{"formula": "CaSrHfZrO6", "sg": "F-43m", "xc": "SevenNet-0 (machine-learned potential)", "formation energy per atom [eV per atom]": -3.25}
{"formula": "ordered WS0.5Se1.5", "sg": "#156", "case": "uniaxial ε_[1-100] = -1.5%, ε⊥ = 0", "xc": "PBE+D3(BJ)", "total (electronic + ionic) dielectric constant": 13.0}
{"formula": "GaAgK2F6", "sg": "#225", "xc": "DFT-PBEsol", "formation energy per atom [eV per atom]": -2.42}
{"formula": "BiLiCl4", "case": "2D sheet, biaxial strain ε∥ = -0.75%", "xc": "PET-OMAD-S+D3(BJ) (machine-learned potential)", "E_strained − E_unstrained [meV per atom]": 0.407, "mean in-plane 2D stress (positive = tensile) [N/m]": -0.213}
{"formula": "ordered Hf0.75Zr0.25O2", "sg": "#38", "case": "uniaxial [001] strain of +1%", "xc": "HSE06@PBE", "theoretical energy band gap [eV]": 6.43}
{"formula": "DyCoSi4", "sg": "Pbam", "xc": "DFT-PBE", "a-axis lattice constant [Å]": 7.210, "unit-cell edge length b [Å]": 16.09, "c-axis lattice parameter [Å]": 3.607}
{"formula": "TiSrO3", "sg": "#160", "xc": "DFT-HSE06", "theoretical smallest direct gap [eV]": 4.114, "measured": "TiSrO3 (cubic perovskite): smallest direct gap = 3.75 eV (298 K, Gamma-Gamma)"}
{"formula": "GeSi3C4", "sg": "R3m", "xc": "DFT-PBEsol", "a-axis lattice constant [Å]": 2.935, "c-axis lattice parameter [Å]": 35.09, "ρ [g/cm3]": 3.899, "mean distance to the closest neighbouring atom [Å]": 1.833}